Computed values

Ge DB (O_3 back-bonds) with added Cl near the GeO2/Ge(001) interface, 3.6 Å into the a-GeO2 from interface 2
functional: r2SCAN
remark: one site in one model; shallow levels aren't counted; a lower structure may be missing
stable defect charge state q from VBM to CBM of Ge: 0.00 e